epidote (Ca2FeAl2Si3O12(OH)): theory against experiment

Formation energy. Calculations give -3.018 eV/atom with r2SCAN+U. Experiment gives -6462 kJ/mol, or -3.0442 eV/atom (formation enthalpy, epidote, 298 K, equilibrium octahedral order/disorder state), -6460 kJ/mol, or -3.0434 eV/atom (formation enthalpy, epidote, 298 K, ordered), -6461.9 kJ/mol, or -3.0442 eV/atom (formation enthalpy, epidote, 298.15 K) and -6462.6 kJ/mol, or -3.0446 eV/atom (formation enthalpy, epidote, 298 K, calorimetry).

Density. Calculations give 3.48 g/cm³ with r2SCAN+U. Experiment gives 3.43 g/cm³ (epidote, single crystal, natural, about 0.93 Fe3+ per formula).